1. TmTl(100)/V<sub>3</sub>B<sub>2</sub>(100): r2SCAN+rVV10 work of separation per unit area 3.87 J m-2, minimum distance across the interface d<sub>min</sub> 2.50 Å, contact potential difference (CPD) -0.135 eV